Computed values

compound	symmetry	functional	remark	result
calcium iridium silicide (Ca<sub>2</sub>Ir<sub>5</sub>Si<sub>4</sub>)	Fmmm	r2SCAN	metallic, and in good metals electrons carry most of the heat	bulk-to-shear modulus ratio 2.20; speed of sound (longitudinal) 4.92 km s⁻¹; transverse elastic wave velocity v<sub>t</sub> 2.62 km s⁻¹; mean sound velocity v<sub>m</sub> 2.93 km s⁻¹; Debye characteristic temperature 337 K; minimal lattice thermal conductivity (k<sub>min</sub>) 0.85 W m⁻¹ K⁻¹
Co2ZnGa	P4/mmm	r2SCAN	-	n(Ga 4p) per atom summed over filled states 2.7; mean energy of the filled gallium 4p states measured from the Fermi level -4.13 eV
La2Ru2B2C	C2/m	r2SCAN	-	average net Bader charge per La atom 1.54 e; average net Bader charge per Ru atom -0.29 e; average net Bader charge per B atom -0.64 e; average net Bader charge per C atom -1.22 e
ytterbium iridium oxide (Yb<sub>6</sub>IrO<sub>12</sub>)	R-3	r2SCAN	-	width of the fully spin-polarized energy window below the VBM 0.37 eV; CBM offset between the two spin channels 3.15 eV
titanium tin sulfide (TiSnS<sub>4</sub>)	P2/m	r²SCAN+rVV10	-	imaginary part of the interband dielectric function at 3 eV 4.7; imaginary part of the interband dielectric function at 5 eV 6.3
intermetallic Ta<sub>4</sub>NiRh	I422	r2SCAN	-	ε′(633 nm) -2.1; imaginary part of the relative permittivity at 633 nm 30
C<sub>14</sub>H<sub>10</sub>N<sub>2</sub>O	P2<sub>1</sub>	r²SCAN+rVV10	-	average net Bader charge per C atom 0.18 e; average net Bader charge per H atom 0.13 e; average net Bader charge per O atom -1.21 e; average net Bader charge per N atom -1.31 e
intermetallic YRhIrGa<sub>2</sub>	I-4m2	r2SCAN	-	imaginary part of the interband dielectric function at 0.5 eV 37; imaginary part of the interband dielectric function at 0.75 eV 19; imaginary part of the interband dielectric function at 1 eV 21; imaginary part of the interband dielectric function at 1.25 eV 22; imaginary part of the interband dielectric function at 1.5 eV 21; imaginary part of the interband dielectric function at 2 eV 17
cesium mercury telluride (CsHgTe)	Immm	r²SCAN+rVV10	-	⟨V<sub>Bader</sub>⟩(Cs) 38.3 Å³; ⟨V<sub>Bader</sub>⟩(Hg) 32.4 Å³; ⟨V<sub>Bader</sub>⟩(Te) 49.2 Å³
intermetallic Zr<sub>2</sub>MnPt	P4/mmm	r2SCAN	-	shear modulus μ 43.2 GPa; modulus of elasticity in tension 116 GPa; Poisson's coefficient ν 0.34; mass density 9.66 g/cc; K 120 GPa; universal anisotropy factor A<sub>U</sub> 0.16
YSc3P4	Cmmm	r2SCAN	metallic, and in good metals electrons carry most of the heat	bulk-to-shear modulus ratio 1.46; speed of sound (longitudinal) 7.20 km s⁻¹; transverse elastic wave velocity v<sub>t</sub> 4.31 km s⁻¹; mean sound velocity v<sub>m</sub> 4.77 km s⁻¹; Debye characteristic temperature 524 K; minimal lattice thermal conductivity (k<sub>min</sub>) 1.2 W m⁻¹ K⁻¹
intermetallic Mg<sub>4</sub>Pd<sub>2</sub>PtAu	R-3m	r2SCAN	-	g(E<sub>F</sub>) 0.31 per eV per atom
BaS3	P21212	r²SCAN+rVV10 shifted to the HSE06 gap	-	refractive index n along [100] at λ = 589 nm 2.17; refractive index along the b axis at 589 nm 2.85; refractive index at 589 nm for light polarized along c 2.75
rubidium potassium cerium chloride (Rb<sub>2</sub>KCeCl<sub>6</sub>)	P2<sub>1</sub>/c	r²SCAN+U shifted to the HSE06 gap	-	threshold energy for direct absorption of 1 per micrometer 6.36 eV; theoretical absorption onset energy minus bandgap 1.49 eV; threshold energy for direct absorption of 10 per micrometer 7.32 eV; α<sub>dir</sub>(589 nm) 0.00 per μm; ideal solar cell efficiency for a 0.5 μm thick absorber with direct absorption only 0.0 %
lanthanum copper zinc silicide (La<sub>2</sub>CuZnSi<sub>2</sub>)	P-6m2	r2SCAN	-	bulk resistivity times mean free path along the axis where the product is largest 103 ×10⁻¹⁶ Ω m²; spin polarisation of the current 13 %
Ca<sub>6</sub>As<sub>3</sub>P	P2<sub>1</sub>/c	r²SCAN+rVV10	-	shear modulus μ 15.2 GPa; modulus of elasticity in tension 40.8 GPa; Poisson's coefficient ν 0.34; mass density 2.87 g/cc; K 41.0 GPa; universal anisotropy factor A<sub>U</sub> 2.6
Ag<sub>2</sub>HgSiS<sub>4</sub>	Pmn2<sub>1</sub>	r2SCAN	-	bulk modulus 60 GPa
intermetallic ErCdGa	P-62m	r2SCAN	-	n(Ga 4p) per atom summed over filled states 3.0; mean energy of the filled gallium 4p states measured from the Fermi level -2.43 eV
Y<sub>6</sub>Si<sub>2</sub>SeS<sub>3</sub>	C2/m	r2SCAN	-	elastic modulus c<sub>46</sub> -10.0 GPa
Sc13Ni6In	R-3m	r2SCAN	-	⟨V<sub>Bader</sub>⟩(Sc) 14.0 Å³; ⟨V<sub>Bader</sub>⟩(Ni) 24.3 Å³; ⟨V<sub>Bader</sub>⟩(In) 40.9 Å³
Ca<sub>2</sub>TeO<sub>5</sub>	C2/c	r2SCAN	-	elastic modulus c<sub>44</sub> 71.2 GPa; elastic modulus c<sub>55</sub> 64.3 GPa; elastic modulus c<sub>66</sub> 42.9 GPa; elastic modulus c<sub>15</sub> 16.1 GPa; elastic modulus c<sub>25</sub> -3.1 GPa; elastic modulus c<sub>35</sub> -24.4 GPa
cobalt chromium oxide (Co<sub>2</sub>Cr<sub>3</sub>O<sub>12</sub>)	Pbcn	r²SCAN+U	-	electron density-of-states effective mass 2.7 m₀; conduction-band effective DOS at 300 K 1.1e+20 cm⁻³; energy separation to the next conduction band of the same spin 0.20 eV; hole eff. mass 13 m₀; m<sub>dh</sub>* 7.2 m₀; valence band effective density of states N<sub>v</sub> at 300 K 4.9e+20 cm⁻³
La2Pt4AlSn3	P-4m2	r2SCAN	-	g(E<sub>F</sub>) 0.52 per eV per atom
Sr2AuTe	Cmcm	r²SCAN+rVV10	-	DOS at E<sub>F</sub> with SOC 0.51 per eV per atom
Bi<sub>2</sub>Cu<sub>2</sub>InO<sub>4</sub>S<sub>2</sub>	I4/mmm	r²SCAN+rVV10	-	average net Bader charge per Bi atom 1.84 e; average net Bader charge per Cu atom 0.55 e; average net Bader charge per In atom 2.02 e; average net Bader charge per O atom -1.25 e; average net Bader charge per S atom -0.90 e
intermetallic La<sub>2</sub>NiRhBi<sub>4</sub>	P-4m2	r²SCAN+rVV10	-	average net Bader charge per La atom 1.48 e; average net Bader charge per Ni atom -0.31 e; average net Bader charge per Rh atom -0.81 e; average net Bader charge per Bi atom -0.46 e
intermetallic Ba<sub>2</sub>Ag<sub>6</sub>In	P-3m1	r2SCAN	-	absorptive part ε<sub>2</sub> of the interband dielectric function averaged from 800 to 2500 nm 34
Sr(BF<sub>4</sub>)(PF<sub>6</sub>)	P-62m	r²SCAN shifted to the HSE06 gap	-	threshold energy for direct absorption of 1 per micrometer 11.00 eV; theoretical absorption onset energy minus bandgap 0.88 eV; threshold energy for direct absorption of 10 per micrometer 11.57 eV; α<sub>dir</sub>(589 nm) 0.00 per μm; ideal solar cell efficiency for a 0.5 μm thick absorber with direct absorption only 0.0 %
yttrium cobalt phosphide (YCo<sub>2</sub>P<sub>2</sub>)	I4/mmm	r2SCAN	-	net magnetic moment μ 0.00 μB per atom
Rh3PtZn4	P4/mmm	r2SCAN	-	elastic modulus c<sub>11</sub> 265 GPa; elastic modulus c<sub>12</sub> 166 GPa; elastic modulus c<sub>13</sub> 161 GPa; elastic modulus c<sub>33</sub> 271 GPa; elastic modulus c<sub>44</sub> 109 GPa; elastic modulus c<sub>66</sub> 111 GPa
intermetallic La<sub>3</sub>RuAl<sub>3</sub>Sn<sub>2</sub>	P-62m	r2SCAN	-	ε′(633 nm) 13; imaginary part of the relative permittivity at 633 nm 22
lead bismuth selenide (Pb<sub>3</sub>Bi<sub>2</sub>Se<sub>6</sub>)	R-3m	r²SCAN+rVV10	-	distance to the convex hull 4 meV per atom; cohesion energy 3.34 eV/atom; mass density 7.89 g/cc; ΔH<sub>f</sub> (incl. SOC) -0.458 eV/atom